First-principles data

crystal, space group, case, functional, remark, result
Na3N (sodium nitride), "P6/mmm, No. 191", "O substitutional on N, 1 out of 8", PBE+D3, doubtful: the cell isn't fully relaxed, density of states within about 0.4 eV of the Fermi level 0.088 states/eV per atom
W3Mo5, Pmmm, "neutral Mo vacancy (site 2 of 4), 32-atom cell", DFT-PBEsol, -, density of states within about 0.4 eV of the Fermi level 0.581 states/eV per atom
Ta3Nb3C2N, P3, -, DFT-PBEsol, -, density of states within about 0.4 eV of the Fermi level 0.361 states/eV per atom; energy of mixing from TaNbN and TaNbC in the P31m structure -14.18 meV/atom
Mg2 Sc1, "P63/mmc, No. 194", "neutral vacant Sc site, 24 atoms/cell", DFT-r2SCAN, -, density of states within about 0.4 eV of the Fermi level 0.966 states/eV per atom
Al4 Cu1 Ir1, "I422, No. 97", -, BLYP, -, density of states within about 0.4 eV of the Fermi level 0.423 states/eV per atom
Hf1 Pt1 Se6 Ta1, -, "As substitutional on Se (next to 1 Hf and 2 Ta) in a sheet, 1 out of 18", DFT-PBE, doubtful, density of states within about 0.4 eV of the Fermi level 0.306 states/eV per atom
HfTa2C3, P2/m, "Si substituting for C (site 2 of 4), 16.7% Si", PW91, -, density of states within about 0.4 eV of the Fermi level 0.303 states/eV per atom
Al1 Na1 Si1, "P4/nmm, No. 129", "Ge substitutional on Si, 1 out of 8", optB86b-vdW, -, density of states within about 0.4 eV of the Fermi level 0.141 states/eV per atom
Hf1 Si4 Ti1, "P21/m, No. 11", "neutral antisite Hf on the Ti sublattice, 24 atoms/cell", WC, -, density of states within about 0.4 eV of the Fermi level 0.253 states/eV per atom
Ge1 Pb2 Si5, "Cmm2, No. 35", "Al substitutional on Pb, doped with 25% aluminum", r²SCAN+rVV10, -, density of states within about 0.4 eV of the Fermi level 0.186 states/eV per atom
Al3V3C4O4, Pm, "neutral C vacancy (site 2 of 4), 28-atom cell", DFT-PBE, "doubtful: the average over energy may be far from the value at the Fermi level itself, and can even change the other way", density of states within about 0.4 eV of the Fermi level 0.353 states/eV per atom
Nb5 Te4, "I4/m, No. 87", "neutral vacant Te site, 27 atoms/cell", DFT-PBE, -, density of states within about 0.4 eV of the Fermi level 0.669 states/eV per atom